ωB97M-V//r2SCAN+rVV10 predicts that RuO4 adsorbed on fluorinated anatase TiO2(101), with 5.2 terminal F and 5.2 bridging F per nm² (coverage 0.86 per nm², intact) (remark: not checked against measurements) has an adsorption energy (negative if bound) of -0.33 eV.
r2SCAN-D4/SMD//B3LYP-D4 predicts that the Si-Si bond-cleavage reaction of Si(OH)₃-SiH₂BH₃⁻ with OH⁻ in aqueous medium (B-doped Si cluster model) (with 3 extra explicit water molecules and 1 M etchant, via an associative route) (remark: this method missed its lab check; continuum solvation is poor at so high a charge) has a Gibbs energy barrier at 25 °C (largest rise from the reactants or any minimum reached first) of 86.2 kJ/mol and a log10 of the Eyring rate per bond in s⁻¹ (25 °C, 1 mol/L of etchant) of -2.3.
HSE06-D3(BJ)//r2SCAN+rVV10 predicts that the reaction O-Si(OEt)3* + H2 → O-SiH(OEt)2* + EtOH (co-reactant's ligand exchange; following O-H* + Si(OEt)4 → O-Si(OEt)3* + EtOH; the grafted Si is bonded to one O of the surface) on (101) surface of α-cristobalite SiO₂ with 4.9 Q³ silanols per nm² (1.63 nm² surface cell) (remark: r2SCAN+rVV10 missed its lab check on barriers) has an activation barrier (from the adsorbed state) of 2.07 eV, a transition-state energy (relative to the separated reactants) of 2.01 eV, a reverse barrier (from the adsorbed products) of 1.33 eV and an overall barrier (largest rise from any state to a later one, desorption included) of 2.07 eV.
r2SCAN on HSE06 geometries predicts that interstitial Ir in α-Al2O3 in R-3c (charge 0, spin 1/2, about C1 symmetry, nucleus: O with 3 Al at 1.81 to 1.98 Å and 1 Ir at 2.05 Å, 2.05 Å from the atom with the most spin) (remark: this charge is never the stable one; in a test radical the isotropic part was over 25% off the all-electron value) has an isotropic ¹⁷O hyperfine coupling a of -31.3 MHz and an axial ¹⁷O hyperfine coupling b (A∥ = a + 2b) of -10.8 MHz.
r2SCAN+rVV10 on rescaled r2SCAN geometries predicts that one S atom captured by the Si monovacancy in tungsten silicide in I4/mmm (5 W and 9 Si around the sulfur atom) (remark: not checked against measurements) has a binding energy of interstitial S to the vacancy (positive if they attract, without zero-point energy) of 7.20 eV and a binding energy of interstitial S to the vacancy (positive if they attract, with zero-point energy from r2SCAN) of 7.24 eV.
r²SCAN predicts that interstitial Cl (Clᵢ) in titanium(IV) carbide in Fm3̄m (minimum-energy configuration, Cl_C plus kicked-out C, Cl coordination 6 Ti + 4 C, off-lattice host C, μ_Cl from HCl (reactant) and H₂ (product)) (remark: not checked against measurements; the lowest interstitial has a host atom off its site, which may take a high barrier to reach) has a solution energy (without zero-point energy) of 4.67 eV and a solution energy (with zero-point energy) of 4.69 eV.
r²SCAN predicts that interstitial B at the coincidence interface of Pnma NiSi(010) with Ta-terminated WC-type TaN(0001) (one impurity atom per 1.42 nm², near-coincidence match of 5:19 surface cells, in-plane rotation 7.4°, misfit accommodated by straining TaN 3.5% and -3%) (remark: not checked against measurements; an idealized interface, with no sites tried inside the TaN) has a segregation energy from an interstitial site in bulk NiSi (negative if bound) (most stable site) of -2.16 eV.
r2SCAN on HSE06 geometries gives W incorporated on the Ga sublattice (WGa) in wurtzite gallium mononitride (charge +2, spin 1/2, about Cs symmetry, nucleus: Ga with 4 N at 1.93 to 2.03 Å, 3.28 Å from the atom with the most spin) a quadrupole coupling eQVzz/h of ⁶⁹Ga of 23.2 MHz and a net spin on the atom (in its Voronoi cell) of 0.017 electrons.
r2SCAN on HSE06 geometries predicts that an Y–Sn defect pair (YHf–SnHf) in baddeleyite-type hafnium dioxide (charge 0, spin 1/2, about C1 symmetry, nucleus: Hf with 7 O at 2.03 to 2.20 Å, 2.2 Å from the atom with the most spin) has a net spin on the atom (in its Voronoi cell) of -0.006 electrons.
HSE06 on r2SCAN geometries predicts that an O atom (bonded to 1 In and 2 Ga; 3.06 Å from the defect) at an O vacancy (charge 0; the missing O was bonded to 3 Ga; nearest metals Ga at 1.4 Å, Ga at 1.8 Å, Ga at 2.2 Å, Ga at 3.4 Å and Ga at 3.4 Å) in amorphous In-Ga-O with In:Ga = 1:5 (remark: such values missed their lab check; a learned potential made the glass) has a quadrupole coupling C_Q of ¹⁷O of 5.23 MHz.
harmonic transition-state theory on r2SCAN+rVV10//rev-vdW-DF2 gives *RhH(PF₃)₄ → *Rh(PF₃)₄ + *H on Rh(111) predosed with oxygen to 7.6 atoms nm⁻² (1.57 nm² surface supercell) (remark: the same calculation in rev-vdW-DF2 missed its lab check on clean surfaces' barriers; the layer has a lower arrangement that the search missed; the search may have missed a lower arrangement of the layer; the slab's lower magnetic state isn't used; may be too fast, as any rise to the separated fragments isn't counted) a log10 of the reaction probability per collision from the gas (300 °C, if the layer doesn't block it) of -4.5.
rev-vdW-DF2 predicts that SiCl₂CH₃* → SiClCH₃* + Cl* on the Si-terminated Mo₅Si₃(110) surface (remark: not checked against measurements) has a reaction energy (each species adsorbed separately) of -0.75 eV.
RPBE//rev-vdW-DF2 predicts that the surface reaction CHOH* → COH* + H* over θ-CuAl₂(101) (Al/Cu termination) has an activation barrier from the adsorbed reactant of 1.11 eV.
TASK predicts that O-vacancy defect near the interface between HfO₂ and Si(001) (2.7 Å inside the amorphous HfO₂ layer from interface 1, the top (001) Si face) (remark: one site in one model; shallow levels aren't counted; a nearby site is lower; a lower state of another sort isn't counted; a lower structure may be missing) has a stable charge across the gap of Si of 2 e.
LDA gives anatase TiO2 with 2 Y for Ti and 1 Mo for Ti in 16 formula units (lowest arrangement found, stress-free, space group P1, the ideal anatase cell's axes a ≤ b) (remark: not checked against measurements; includes local shifts around the defects) a mean polar displacement of Ti along a of 0.020 Å, a mean polar displacement of Ti along b of 0.008 Å and a mean polar displacement of Ti along c of 0.025 Å.
r²SCAN predicts that polar o-HfO₂ with 6.25% of the cations replaced by La, placed by filling adjacent cation planes normal to its b axis in turn, and 1.56% of the O sites vacant for compensation (σ = 0, Hf₃₀La₂O₆₃ simulation cell, monodomain, direction 1 = longest axis, direction 3 = +P defined from the fluorite structure) (remark: not checked against measurements) has an elastic constant C11 of 334 GPa, an elastic constant C22 of 380 GPa, an elastic constant C33 of 379 GPa, an elastic constant C23 of 127 GPa, an elastic constant C13 of 94 GPa and an elastic constant C12 of 130 GPa.
transition-state theory on r2SCAN+rVV10 gives one adsorbed molybdenum atom at a step with a triangular microfacet (B type) on the (0001) surface of rhenium (remark: this method missed its lab check on barriers) a rate per path of descending the step by a hop (25 °C) of 2.2e-12 s⁻¹, a rate per path of descending the step by a hop (100 °C) of 1.7e-07 s⁻¹, a rate per path of descending the step by a hop (250 °C) of 0.060 s⁻¹ and a rate per path of descending the step by a hop (400 °C) of 73 s⁻¹.
rev-vdW-DF2 gives O at a subsurface interstitial site of Pt(111) (most favorable subsurface site in the top 2.15 Å for the most weakly adsorbed atom at a coverage of 14.8 O atoms per nm² (7 per supercell), the rest left on the surface) (remark: a host atom moved far off its site; metastable, as a structure with a displaced host atom lies lower) a largest displacement of a host atom (in the cell, from all its O atoms together) of 1.40 Å and a strain energy of the host lattice (in the cell, from all its O atoms together) of 3.10 eV.
PBEsol predicts that the Cl-on-Al substitutional defect at a CsCl-type RuAl Σ5 (210)[001] symmetric tilt CSL boundary (solute concentration per unit boundary area: 0.84 nm⁻²) (remark: not checked against measurements) has a segregation energy from the same sort of site in bulk RuAl (negative if bound) (most stable site) of -1.13 eV.
HSE06 predicts that a Fe–F defect pair (FeGa–FO) in β-gallia (charge +1, spin 5/2, on the O site with 3 Ga at a mean 1.91 Å and the Ga site with 6 O at a mean 2.00 Å, about C1 symmetry, nucleus: F with 2 Ga at 1.92 to 2.20 Å and 1 Fe at 2.19 Å, part of the defect, 2.19 Å from the atom with the most spin) has a net spin on the atom (in its Voronoi cell) of 0.038 electrons, a net s spin on the atom (in its PAW sphere) of 0.002 electrons and a net p spin on the atom (in its PAW sphere) of 0.027 electrons.
HISS predicts that a near-interface Si vacancy in Si₂N₂O/Si(001) (9.0 Å into the Si from interface 2, Si coordination 4) (remark: one site in one model; a nearby site is lower; a lower state of another sort isn't counted; the defect moves or rebonds away from this site; a broken-symmetry spin state; the same calculation in HSE06 missed its lab check) has an effective correlation energy U (charge 0) of 0.76 eV.
optB88-vdW//rev-vdW-DF2 gives the dissociation of adsorbed Al(CH₃)₃ into adsorbed Al(CH₃)₂ and CH₃ on mixed Al/Rh-terminated RhAl(110) precovered with 15.8 aluminum atoms per nm² (1.01 nm² surface supercell) (remark: the same calculation in rev-vdW-DF2 missed its lab check on clean surfaces' barriers; the surface itself rearranges) an activation barrier from the adsorbed reactant of 0.08 eV, a reverse activation barrier from the separately adsorbed products of 0.25 eV and an energy of the transition state relative to the gas-phase reactant of -1.10 eV.
rev-vdW-DF2//r2SCAN+rVV10 gives the removal of one surface atom as CuBr2(g) on Br-adsorbed Cu(111) (θ = 18.2 Br/nm², initially adsorbate-free surface) (surface unit cell of 0.66 nm²) (remark: not checked against measurements; a lower structure may exist; a rebuilt layer, which a real surface needn't reach; an upper bound) a removal energy (at the easiest site found, with any ligands taken from the surface) of 1.34 eV.
optB88-vdW//rev-vdW-DF2 predicts that the reaction Ni(Me-amd)2(g) + [Al(CH3)2Cl]2(g) → NiAl(s) + Al(Me-amd)Cl2(g) + CH3NC(CH3)NCH2(g) + 1/2 H2(g) + 4 CH3(g) (Me-amd: N,N'-dimethylacetamidinate) (remark: this method missed its lab check, putting depositions too far uphill) has an electronic reaction energy of 6.22 eV, a reaction free energy with each gas at 1 bar (200 °C) of 2.57 eV, a reaction free energy with each gas at 1 bar (300 °C) of 1.92 eV and a reaction free energy with each gas at 1 bar (400 °C) of 1.28 eV.
r2SCAN ΔSCF on r2SCAN+rVV10 geometries predicts that a C atom (in C14H18Ru; bonded to H and 2 C, and to Ru of the surface; C-C 1.43 to 1.47 Å, C-surface Ru 2.19 Å) of reacted Ru(EtCp)2 (rearranged) on bare Ru(0001) surface (0.99 nm⁻² coverage) (remark: its lab check passed, but had no case like this; other products may be lower) has a core-level C 1s binding energy (from the Fermi level, calibrated to one measured line) of 283.70 eV.
HSE06 on r2SCAN geometries gives an In atom (bonded to 6 O; 3.37 Å from the defect) at interstitial H (charge -1; as H on metal; nearest metals In at 1.8 Å, In at 2.0 Å, Zn at 2.9 Å, Zn at 3.1 Å and In at 3.4 Å) in amorphous In-Zn-O with In:Zn = 2:1 (remark: such values missed their lab check, which had only other elements; a learned potential made the glass; usually not the lowest form at this charge) a quadrupole coupling C_Q of ¹¹⁵In of 99 MHz.
a mean-field microkinetic model on r2SCAN+rVV10//rev-vdW-DF2 (worse than guessing on published processes) gives thermal ALD of Mo on Mo(111) from MoO2I2, then CH3OH (doses: 10 Pa for 2 s then 100 Pa for 10 s, with 5 s purges) (remark: this model missed its lab check; a real surface may go on oxidising; no growth of Mo, with solid MoO2 favoured; that may be false, as this functional puts deposition too far uphill; the precursor alone deposits more if its residues can form a compound) a net Mo growth per cycle (400 °C) of 0.00 atoms/nm².
ωB97M-V/SMD//B3LYP-D4 predicts that the aqueous cleavage of the Si-N bond of Si(OSiH3)2(NH2)-NHSiH3 (a cluster model of silicon oxynitride) by HF with HCl (3 further explicit waters, etchant at 1 mol/L, its parts already together, associative path) (remark: this method missed its lab check; probably overstates the barrier, as another protonated group would leave first; another path, with a much lower barrier, may be taken instead; ωB97M-V's Si-N barriers are far below those from measured etch rates) has a Gibbs energy barrier at 25 °C (largest rise from the reactants or any minimum reached first) of 33.7 kJ/mol and a log10 of the Eyring rate per bond in s⁻¹ (25 °C, 1 mol/L of preassociated etchant) of 6.9.
PW6B95-D3(BJ)//ωB97X-D3(BJ) gives the gas-phase ligand exchange NiCl2 + AlI3 → NiClI + AlClI2 (remark: not checked against measurements) a reaction enthalpy at 298 K of -28.5 kJ/mol.
HSE06 on r2SCAN+rVV10 geometries predicts that a bilayer of ZrSSe (Se-Zr-S from the bottom) on ZrSSe (S-Zr-Se from the bottom) in AbC AcB stacking (sites lettered from the bottom, anions in capitals) (remark: not checked against measurements) has a valence band maximum relative to the vacuum above (at Γ) of -6.360 eV, a share of the valence band maximum on layer 1 from the bottom of 72 %, a share of the valence band maximum on layer 2 from the bottom of 28 %, a conduction band minimum relative to the vacuum above (at M) of -4.958 eV, a share of the conduction band minimum on layer 1 from the bottom of 2 % and a share of the conduction band minimum on layer 2 from the bottom of 98 %.
r²SCAN gives an O atom (bonded to 2 In and 1 Zn; to 2 In, 1 Ga and 1 Zn without the defect; 3.51 Å from the defect) at interstitial H (charge +1; as a hydroxyl; nearest metals Ga at 2.5 Å, In at 2.6 Å, In at 2.7 Å, In at 2.8 Å and In at 2.8 Å) in amorphous indium gallium zinc oxide with an atomic ratio of In:Ga:Zn = 3:2:1 (remark: such values missed their lab check; a learned potential made the glass) a quadrupole coupling C_Q of ¹⁷O of 4.10 MHz and a field-gradient asymmetry η of 0.42.
HSE06-D3(BJ)//r2SCAN+rVV10 predicts that the ligand transfer Cl* + Zn(C2H5)2 → C2H5* + ZnCl(C2H5), which hands C2H5 to a top Mg atom (originally bonded to 5 Cl) on MgCl₂ (101̄4) surface (surface unit cell of 1.56 nm²) (remark: r2SCAN+rVV10 missed its lab check on barriers; a lower path may exist; the product has a lower form; the saddle may be that of another motion) has an overall barrier (largest rise from any state to a later one, desorption included) of 2.14 eV.